Gd-substituted Pbca HfO₂ (antipolar orthorhombic), Gd/(all cations) = 6.25%, compensating O vacancy site fraction = 1.56%, in-plane cell vectors of the polar phase's (001) plane scaled by 0% biaxial strain, own orientation of lowest energy, one special quasi-random Hf₃₀Gd₂O₆₃ cell by r2SCAN+rVV10 -> Q_Bader(Gd), mean 2.21 e, Q_Bader(Hf), mean 2.73 e, Q_Bader(O), mean -1.37 e
O-deficient site (V_O) with added H close to the a-ZrO₂/a-SiO₂ interface, 1.2 angstroms inside the ZrO₂ (amorphous) from interface 1 by DFT-HSE06 (remark: one site in one model; the defect moves or rebonds away from this site; a lower structure may be missing; the passivant doesn't stay bonded at the defect; includes a wider rearrangement of the stack; an unsure charge correction; its depth differs with its charge; not checked against measurements) -> binding energy E_b referenced to an isolated H atom, positive for a bound state, for the Fermi level at the valence band maximum of amorphous ZrO₂ 5.91 eV, E_b(H) at E_F = midgap of a-ZrO₂ (vs. free H atom, E_b > 0 means bound) 3.38 eV